Simulation summary

According to r²SCAN, SmP3O9 (C2221) has an average QTAIM charge of Sm of 2.40 e, an average QTAIM charge of P of 3.90 e and an average QTAIM charge of O of -1.57 e.